reaction of adsorbed HI with adsorbed Cl to give adsorbed HCl and adsorbed I on Ru(0001) pre-covered with 7.9 Cl atoms per nm², A = 1.02 nm² | optB88-vdW//rev-vdW-DF2 (remark: the same calculation in rev-vdW-DF2 missed its lab check on clean surfaces' barriers; an adsorbed state may be short-lived; the barrier may be too high, as the path starts above the reactants' lowest state) | activation barrier from the separately adsorbed reactants: 0.99 eV
reaction Mo(CH2CHCH2)Cp(CO)2* + H* → MoCp(CO)2* + CH3CHCH2* on Mo(111) | r2SCAN+rVV10//rev-vdW-DF2 (remark: the same calculation in rev-vdW-DF2 missed its lab check; the path may rise further; only an estimate, as no saddle converged) | activation barrier from the separately adsorbed reactants: 1.08 eV
CH<sub>2</sub>CHCCH + O → CHCHCCH + OH reaction with all species adsorbed on Ir(211) | RPBE//rev-vdW-DF2 | activation barrier from the separately adsorbed reactants: 1.60 eV
adsorbed BCl + adsorbed H → adsorbed HCl + adsorbed B over Rh(111) | rev-vdW-DF2 (remark: this method missed its lab check) | activation barrier from the separately adsorbed reactants: 2.04 eV
reaction CuI* + Al* → AlI* + Cu* on Cu(111) | r2SCAN+rVV10//rev-vdW-DF2 (remark: the same calculation in rev-vdW-DF2 missed its lab check; close to its periodic image, so may depend on the cell's size; a lower minimum lies just before the saddle; the top lies below the separated reactants or products) | activation barrier from the separately adsorbed reactants: -0.16 eV
the reaction CNC(CH3)NC* + O* → CNC(CH2)NC* + OH* on Co(0001) | rev-vdW-DF2 (remark: this method missed its lab check) | activation barrier from the separately adsorbed reactants: 1.32 eV
the reaction TiF* + H* → Ti* + HF* on Al-terminated γ-TiAl(110) | optB88-vdW//rev-vdW-DF2 (remark: the same calculation in rev-vdW-DF2 missed its lab check; the saddle is only one stage's, and another may be higher; DFT didn't follow the whole path; the top lies below the separated reactants or products) | activation barrier from the separately adsorbed reactants: 2.54 eV
reaction Sc(CH<sub>3</sub>)I<sub>2</sub>* + H* → ScI<sub>2</sub>* + CH<sub>4</sub>* on the Al/Sc-terminated Al<sub>3</sub>Sc(111) surface | rev-vdW-DF2 (remark: this method missed its lab check; the saddle is only one stage's, and another may be higher; DFT didn't follow the whole path) | activation barrier from the separately adsorbed reactants: 0.82 eV